Computed values

Within DFT (PBEsol), a (101) film of calcium cobalt arsenide (CaCo₂As₂) (about 7 Å thick (on the ordered crystal's own axes), with Si for the outermost As) is found to have a WF of 4.56 eV.

In the lab, the (111) surface of Ta (Im-3m) shows a work function of 4 eV (single crystal, (111) face, linear temperature fit extrapolated to 0 K, thermionic emission). a (111)-oriented alpha-Ta surface (22.0 Å film) was studied in DFT (PBE), where its WF equals 3.84 eV.

Within RPBE, the (112̄0) face of scandium vanadium carbide (ScVC₂) in R3̄m, #166 (9.2 Å film) is found to have a WF of 3.32 eV.

Within DFT (PBEsol), the (010) face of tantalum vanadium hydride (TaVH) in Cm, #8 (6.4 Å film) is found to have a WF of 3.78 eV.

The (110) face of manganese antimonide (MnSb₄) in C2/m, #12 (3.9 Å film) was studied in RPBE, where its WF equals 4.05 eV.

Within r2SCAN meta-GGA, the (010) face of W-Mo compound WMo in Cmmm, #65 (9.0 Å film) is found to have a WF of 4.75 eV.

Within r2SCAN+rVV10, a (100) film of SrSnP (about 9 Å thick (on the ordered crystal's own axes)) is found to have a WF of 3.46 eV.

The (001) face of titanium molybdenum silicide (Ti₂MoSi₆) in C222, #21 (6.5 Å film) was studied in DFT (PBEsol), where its WF equals 3.71 eV.

A (001) film of HfGe2 (about 9 Å thick) was studied in DFT (PBE), where its WF equals 4.09 eV.

a (112̄0)-oriented Nb₂CO surface in P6̄m2, #187 (9.0 Å film) was studied in DFT (PBEsol), where its WF equals 4.06 eV.

The (112̄0) face of Ag-In compound AgIn in P3m1, #156 (4.9 Å film) was studied in DFT (PBE), where its WF equals 4.05 eV.

Within DFT-LDA, a (010) film of nickel germanide (NiGe) (about 10 Å thick) is found to have a WF of 4.87 eV.